elemental silicon, diffusion of interstitial C, charge state 0 by HSE06 hybrid DFT -> barrier to long-range migration in 3D 0.75 eV
rhombohedral lithium metatantalate [R3c], diffusion of interstitial Fe, charge state +3, unpaired electrons: 5 by HSE06 hybrid DFT (remark: If the spin changes on the way, to 3 unpaired electrons, the barrier in r2SCAN could be as low as 2.51 eV) -> E_mig for 3D diffusion 2.69 eV
ordered zinc blende In0.5Ga0.5As, diffusion of interstitial C, charge state +2 by HSE06 hybrid DFT -> migration energy barrier E_m within the (0 0 1) plane 1.05 eV
ilmenite-type zinc metatitanate [R-3], diffusion of interstitial Zn, ion charge: 2, path: the easiest by r2SCAN on a learned potential's paths -> barrier height for migration 1.23 eV